DFT results

According to r2SCAN meta-GGA, Mo3W3Al8 (Amm2) has an average distance from Mo to its 14 nearest neighbors of 2.878 Å.